[SevenNet-0 (machine-learned potential)] rutile HfO2 (space group P42/mnm), (001) face, t_film = 4.9 Å: surface energy = 2.20 J/m2
[DFT-LDA] CdGeO3 (space group R-3c), (11-20) face, t_film = 7.9 Å: surface energy = 1.10 J/m2
[GGA-PBE] bcc In, (001) face, t_film = 7.6 Å: surface energy = 0.34 J/m2; vs measured: In (I4/mmm): mean surface energy 0.63 J/m² (generally measured just below melting point)
[GGA-PBEsol] intermetallic AlCu (space group P4/mmm), (110) face, t_film = 7.9 Å: surface energy = 1.40 J/m2